First-principles data

oxidation of Si(SiH3)2(OH)-H at its Si-H bond by H2O2 with added NH3 in aqueous solution (cluster model of Si), +3 explicit H2O, [preassociated etchant] = 1 M, stepwise oxidation; r2SCAN-D4/SMD//B3LYP-D4 (remark: this method missed its lab check); Gibbs energy of the reactant complex relative to the separated reactants (25 °C) 7.9 kJ/mol; Gibbs energy of the first transition state relative to the separated reactants (Si-O forms and H transfer, 25 °C) 30.3 kJ/mol; Gibbs energy of the intermediate relative to the separated reactants (adduct, 25 °C) 25.9 kJ/mol; Gibbs energy of the second transition state relative to the separated reactants (H-O forms, Si-H breaks and O-O breaks, 25 °C) 47.5 kJ/mol; Gibbs energy of the product complex relative to the separated reactants (25 °C) -420.2 kJ/mol